First-principles data

crystal & case & method & remark & E$_B$(C 1s) (adsorbate-free surface E$_{vac}$ = 0, calibrated to one experimental line) [eV] \\
\hline
hydroxylated α-cristobalite SiO$_2$(101) (single silanols, 4.9 OH/nm²) & C atom (in C4H10AlO; bonded to 3 H and Al) of the adsorbed product of the step O-H* + AlMe2(OiPr) → O-AlMe(OiPr)* + CH4, coverage = 0.61/nm2 & r²SCAN ΔSCF on r²SCAN+rVV10 geometries & its lab check passed, but had no case like this; the product may have lower forms & 289.04 \\